At the DFT-r2SCAN level, a neutral Ti vacancy in TiSn3O8 (Immm) (Ti-rich) shows an unrelaxed defect formation energy of 17.75 eV and a ΔM$_{tot}$ of 2 μ_B.
According to DFT-r2SCAN, the 197Au Mössbauer spectrum of HfPd12Au6 (R-3) has a quadrupole splitting ΔE$_Q$ of Au of -0.19 mm/s, an electric field gradient (EFG) V$_{zz}$ at gold nuclei of -1.59 ×10²¹ V/m² and an EFG asymmetry parameter η at the Au site of 0.91.
According to HSE06+SOC, Sr2CaTe3 (P-3m1) has an intrinsic carrier concentration at 900 K of 1.6e+14 cm⁻³.
According to DFT-r2SCAN, tetragonal ScPtAl$_5$ (P4/mmm, #123) has an electric field gradient (EFG) V$_{zz}$ at platinum nuclei of 8.06 ×10²¹ V/m² and an EFG asymmetry parameter η at the Pt site of 0.00.
At the DFT-r2SCAN level, rhombohedral RuIrF$_6$ (R$\bar{3}$, #148) shows a size of the Ir NMR quadrupolar coupling C$_Q$ of 31.5 MHz and a highest Ir NQR frequency of 15.8 MHz.
According to r2SCAN+SOC, orthorhombic WMn$_2$B (Cmcm, #63) has an anisotropy constant K of 4.22 MJ/m³ and a MCA energy of 0.57 meV per magnetic atom.
According to r2SCAN+SOC, conduction electrons in orthorhombic LiLaGe$_2$ (Pnma, #62) (remark: The undoped crystal's own electrons and holes change the coefficient by 10 μV/K or more up to 10²¹ per cm³ at 300 K, up to 10²¹ at 600 K and up to 10²¹ at 900 K, and the second set's often at heavier doping and lower temperature too. Those values, of which some even have their sign reversed, hang on the overlap, and on giving electrons and holes the same relaxation time. r2SCAN can close a real gap. HSE06 gives these bands no gap) has a Seebeck coefficient S at room temperature and doping concentration 1e+20 cm⁻³ of 4 μV K⁻¹.
At the r2SCAN shifted to the HSE06 gap level, rhombohedral CaBiTi(PO$_4$)$_3$ (R3c, #161) shows a lowest photon energy with direct absorption coefficient α$_{dir}$ ≥ 10 μm⁻¹ of 4.27 eV.
At the DFT-r2SCAN level, Au$_3$Cu deposited on AlGaSb$_2$(001) shows an interface energy per unit area of 0.06 J m-2.
At the r2SCAN+U level, triclinic CrV$_2$O$_6$ (P$\bar{1}$, #2) shows an electric field gradient (EFG) V$_{zz}$ at chromium nuclei of 3.27 ×10²¹ V/m², an EFG asymmetry parameter η at the Cr site of 0.74 and a size of the Cr NMR quadrupolar coupling C$_Q$ of 11.8 MHz.
At the DFT-r2SCAN level, C1 F1 K1 O3 Zn1 (P-6c2) (at T = 300 K) shows a κ$_L$ along a of 1.3 W/(m·K), a κ$_L$,b of 1.3 W/(m·K) and a lattice thermal conductivity κ$_l$ in the c direction of 2.2 W/(m·K).
According to DFT-HSE06, a H interstitial in hexagonal Cs$_2$Ni$_3$S$_4$ (P6$_3$/mmc, #194) has a (+/0) donor level above the valence band of 0.57 eV, a (+/0) donor level below the conduction band of 1.81 eV, a (0/−) acceptor level above the valence band of 1.67 eV and a (0/−) acceptor level below the conduction band of 0.71 eV.